SrIn2As2 (P6_3/mmc, No. 194) by HSE → magnetic moment 0.00 μB/atom
InSn7 (P-43m) by r²SCAN → magnetic moment 0.00 μB/atom
Cu2MgSiSe3S (Pmn2_1, No. 31) by r²SCAN+rVV10 → magnetic moment 0.00 μB/atom
Sc4AlN3 (P63/mmc) by r²SCAN → magnetic moment 0.00 μB/atom
Ta3Co3C (Fd-3m, No. 227) by r²SCAN → magnetic moment 0.61 μB/atom
Ni2AlO2(BO3) (Pbam) by r²SCAN+U → magnetic moment 0.00 μB/atom
YRu2Si (Cmcm, No. 63) by r²SCAN → magnetic moment 0.00 μB/atom
La7Cu16FeO32 (C2) by r²SCANh (remark: the magnetic order is undecided) → magnetic moment 0.05 μB/atom
Ag2SiS3 (P21/c) by r²SCAN → magnetic moment 0.00 μB/atom
face-centered cubic Rh by r²SCAN+rVV10 → magnetic moment 0.00 μB/atom
NaSrBO3 (P21/c) by r²SCAN → magnetic moment 0.00 μB/atom
Co8N (Fm-3m, No. 225) by r²SCAN → magnetic moment 1.49 μB/atom